With LAK on r²SCAN geometries, we obtain for an O atom (bonded to 2 In, 1 Ga and 1 Zn; 2.98 Å from the defect) at interstitial H (charge -1; as H on metal; nearest metals Zn at 1.7 Å, In at 2.1 Å, Zn at 2.9 Å, Ga at 3.0 Å and In at 3.2 Å) in glassy InGaZnO4 (remark: such values missed their lab check; a learned potential made the glass; usually not the lowest form at this charge; includes a lasting rearrangement of the glass) a ¹⁷O C_Q of -2.94 MHz.